TaCo3B2 (space group R-3m); r2SCAN; mass per unit volume 11.02 g/cm3; E_hull (compound itself excluded from the hull) 15 meV atom⁻¹; cohesive energy per atom 6.16 eV per atom; total DOS at the Fermi energy 0.30 per eV per atom
Ti2GeO2 (space group P63/m); r2SCAN (remark: the magnetic order is undecided); largest atomic magnetic moment 0.60 μB; magnetization 0.05 T; absolute value of the spin polarization at EF 41 %; energy of the lowest non-ferromagnetic order relative to the ferromagnetic state -2 meV per magnetic atom
Y2Si5 (space group Pmmn); r2SCAN; mass per unit volume 3.86 g/cm3; E_hull (compound itself excluded from the hull) 139 meV atom⁻¹; cohesive energy per atom 4.92 eV per atom; total DOS at the Fermi energy 0.35 per eV per atom
InBi (space group Pnnm); PBEsol; mass per unit volume 7.61 g/cm3; E_hull (compound itself excluded from the hull) 84 meV atom⁻¹; total DOS at the Fermi energy 0.12 per eV per atom